First-principles data

SrCaS2O8 (R-3, No. 148), -0.8% [0001] uniaxial strain; HSE06; cell parameter a 4.986 Å; cell length c 21.82 Å; calculated density 3.391 g/cc; mean nearest-neighbour (NN) spacing 1.654 Å; shortest O nearest-neighbour distance 1.465 Å; longest O bond length in the first coordination shell 1.468 Å